Calculated properties

1. Tl₂MnHf₂S₆ (thallium manganese hafnium sulfide) in C2/m: r2SCAN meta-GGA Tl 6s orbital occupancy per atom 1.9, occupied Tl 6s band center relative to the valence band maximum -4.64 eV, Tl 6p orbital occupancy per atom 0.9, Mn 3d orbital occupancy per atom 5.3, occupied Mn 3d band center relative to the valence band maximum -2.61 eV, Hf 5d orbital occupancy per atom 2.6
2. LaPdGa₆ intermetallic in P4/mmm: r2SCAN meta-GGA La 5d orbital occupancy per atom 2.1, centroid of the occupied La 5d PDOS (E_F = 0) -2.70 eV, La 4f orbital occupancy per atom 0.2, centroid of the occupied La 4f PDOS (E_F = 0) -1.35 eV, Pd 4d orbital occupancy per atom 9.2, centroid of the occupied Pd 4d PDOS (E_F = 0) -3.93 eV
3. As₂PS₃Y₆ in C2/m: r2SCAN meta-GGA Y 4d orbital occupancy per atom 2.0, As 4s orbital occupancy per atom 1.5, centroid of the occupied As 4s PDOS (E_F = 0) -11.45 eV, As 4p orbital occupancy per atom 3.9, centroid of the occupied As 4p PDOS (E_F = 0) -3.28 eV, P 3p orbital occupancy per atom 4.0
4. Ti₄Ta₂Nb₅ intermetallic in P-1: r2SCAN meta-GGA Ti 3d orbital occupancy per atom 2.8, centroid of the occupied Ti 3d PDOS (E_F = 0) -1.21 eV, Ta 5d orbital occupancy per atom 4.1, centroid of the occupied Ta 5d PDOS (E_F = 0) -1.67 eV, Nb 4d orbital occupancy per atom 4.4, centroid of the occupied Nb 4d PDOS (E_F = 0) -1.62 eV
5. BaSr₂LaIn₄ intermetallic in R-3m: r2SCAN meta-GGA Ba 5p orbital occupancy per atom 5.9, centroid of the occupied Ba 5p PDOS (E_F = 0) -13.95 eV, La 5d orbital occupancy per atom 2.2, centroid of the occupied La 5d PDOS (E_F = 0) -1.90 eV, La 4f orbital occupancy per atom 0.1, centroid of the occupied La 4f PDOS (E_F = 0) -0.78 eV
6. In10RhS10 in Pbam: r²SCAN+rVV10 In 5s orbital occupancy per atom 1.1, centroid of the occupied In 5s PDOS (E_F = 0) -5.05 eV, In 5p orbital occupancy per atom 1.5, Rh 4d orbital occupancy per atom 8.4, centroid of the occupied Rh 4d PDOS (E_F = 0) -1.94 eV, S 3p orbital occupancy per atom 4.6
7. Mg₂Pd₃Si (magnesium palladium silicide) in R-3m: r2SCAN meta-GGA Pd 4d orbital occupancy per atom 9.4, centroid of the occupied Pd 4d PDOS (E_F = 0) -3.57 eV, Si 3p orbital occupancy per atom 3.1, centroid of the occupied Si 3p PDOS (E_F = 0) -3.98 eV
8. Sr6Au2P in Pnnm: r2SCAN meta-GGA Au 5d orbital occupancy per atom 9.9, centroid of the occupied Au 5d PDOS (E_F = 0) -4.78 eV, P 3p orbital occupancy per atom 5.0, centroid of the occupied P 3p PDOS (E_F = 0) -2.18 eV
9. SrLaNi₂Ge₄ (strontium lanthanum nickel germanide) in Amm2: r2SCAN meta-GGA La 5d orbital occupancy per atom 2.2, centroid of the occupied La 5d PDOS (E_F = 0) -2.69 eV, La 4f orbital occupancy per atom 0.2, centroid of the occupied La 4f PDOS (E_F = 0) -1.78 eV, Ni 3d orbital occupancy per atom 8.9, centroid of the occupied Ni 3d PDOS (E_F = 0) -2.07 eV
10. Rb₂KTlBr₄ (rubidium potassium thallium bromide) in P2/m: r²SCAN+rVV10 Rb 4p orbital occupancy per atom 6.0, occupied Rb 4p band center relative to the valence band maximum -9.46 eV, K 3p orbital occupancy per atom 6.0, occupied K 3p band center relative to the valence band maximum -12.16 eV, Tl 6s orbital occupancy per atom 2.0, occupied Tl 6s band center relative to the valence band maximum -3.21 eV
11. Y₂Ir₂ZnAl intermetallic in Ibam: r2SCAN meta-GGA Al 3p orbital occupancy per atom 2.2, centroid of the occupied Al 3p PDOS (E_F = 0) -4.11 eV
12. Ca₂LaO₆Sb in Pc: r2SCAN meta-GGA La 5d orbital occupancy per atom 1.2, occupied La 5d band center relative to the valence band maximum -2.06 eV, La 4f orbital occupancy per atom 0.2, occupied La 4f band center relative to the valence band maximum -1.24 eV, Sb 5s orbital occupancy per atom 0.7, occupied Sb 5s band center relative to the valence band maximum -6.99 eV
13. Sn3AsSCl in P21/m: r²SCAN+rVV10 Sn 5s orbital occupancy per atom 1.8, centroid of the occupied Sn 5s PDOS (E_F = 0) -6.71 eV, Sn 5p orbital occupancy per atom 1.8, As 4s orbital occupancy per atom 1.6, centroid of the occupied As 4s PDOS (E_F = 0) -11.34 eV, As 4p orbital occupancy per atom 3.7
14. La₂YSnO (lanthanum yttrium tin oxide) in P4/mmm: r2SCAN meta-GGA La 5d orbital occupancy per atom 2.2, centroid of the occupied La 5d PDOS (E_F = 0) -2.06 eV, La 4f orbital occupancy per atom 0.2, centroid of the occupied La 4f PDOS (E_F = 0) -1.96 eV, Y 4d orbital occupancy per atom 1.7, centroid of the occupied Y 4d PDOS (E_F = 0) -2.10 eV
15. CmIO₅ in C2/c: r2SCAN meta-GGA O 2p orbital occupancy per atom 4.9, occupied O 2p band center relative to the valence band maximum -2.88 eV
16. CsAgTcCl6 in P-31c: r²SCAN+rVV10 Cl 3p orbital occupancy per atom 5.5, occupied Cl 3p band center relative to the valence band maximum -2.69 eV
17. calcium metastannate in R-3c: r2SCAN meta-GGA Sn 5s orbital occupancy per atom 0.6, occupied Sn 5s band center relative to the valence band maximum -6.35 eV, Sn 5p orbital occupancy per atom 0.9, occupied Sn 5p band center relative to the valence band maximum -3.52 eV, O 2p orbital occupancy per atom 5.2, occupied O 2p band center relative to the valence band maximum -1.63 eV
18. Pr₃Au₃Sb₄ (praseodymium gold antimonide) in I-43d: r²SCAN+rVV10 Pr 5d orbital occupancy per atom 2.2, occupied Pr 5d band center relative to the valence band maximum -2.50 eV, Au 5d orbital occupancy per atom 9.6, occupied Au 5d band center relative to the valence band maximum -5.02 eV, Sb 5s orbital occupancy per atom 1.6, occupied Sb 5s band center relative to the valence band maximum -9.11 eV
19. DyAu₃Al₇ intermetallic in R-3c: r2SCAN meta-GGA Dy 5d orbital occupancy per atom 2.3, centroid of the occupied Dy 5d PDOS (E_F = 0) -2.54 eV, Au 5d orbital occupancy per atom 9.5, centroid of the occupied Au 5d PDOS (E_F = 0) -6.16 eV, Al 3p orbital occupancy per atom 2.3, centroid of the occupied Al 3p PDOS (E_F = 0) -3.86 eV
20. Ba₃Zn₂In₄ intermetallic in C2/m: r2SCAN meta-GGA In 5p orbital occupancy per atom 2.8, centroid of the occupied In 5p PDOS (E_F = 0) -1.81 eV
21. Ra3CdNb2O9 in P-3m1: r2SCAN meta-GGA Cd 4d orbital occupancy per atom 9.9, occupied Cd 4d band center relative to the valence band maximum -6.29 eV, Nb 4d orbital occupancy per atom 2.6, occupied Nb 4d band center relative to the valence band maximum -3.09 eV, O 2p orbital occupancy per atom 5.1, occupied O 2p band center relative to the valence band maximum -1.70 eV
22. Au₃BrCs₆H₂ in C2/m: r²SCAN+rVV10 Cs 5p orbital occupancy per atom 6.0, occupied Cs 5p band center relative to the valence band maximum -8.12 eV, Au 5d orbital occupancy per atom 10, occupied Au 5d band center relative to the valence band maximum -1.82 eV, H 1s orbital occupancy per atom 1.6, occupied H 1s band center relative to the valence band maximum -0.21 eV
23. LaPtAuIn intermetallic in F-43m: r2SCAN meta-GGA La 5d orbital occupancy per atom 2.3, centroid of the occupied La 5d PDOS (E_F = 0) -3.10 eV, La 4f orbital occupancy per atom 0.2, centroid of the occupied La 4f PDOS (E_F = 0) -2.41 eV, Pt 5d orbital occupancy per atom 9.0, centroid of the occupied Pt 5d PDOS (E_F = 0) -2.75 eV
24. ordered Sr₀.₅Ca₀.₅MgSi in P-3m1: r2SCAN meta-GGA Si 3p orbital occupancy per atom 4.4, centroid of the occupied Si 3p PDOS (E_F = 0) -2.07 eV